According to DFT (r2SCAN), VZr<sub>2</sub>Se<sub>3</sub>S<sub>3</sub> (P1, #1) (remark: doubtful: it includes the strain energy of another functional's geometry) has an alloy formation enthalpy from the P-31m parent compounds VZr<sub>2</sub>S<sub>6</sub> and VZr<sub>2</sub>Se<sub>6</sub> of -2.976 meV per atom.